First-principles data

AlNaSe2 (space group C2/c); HSE; separation of the closest pair of atoms: 2.396 angstrom
ordered In0.75Al0.25Sb (space group C2/m); GGA-PBEsol; separation of the closest pair of atoms: 2.842 angstrom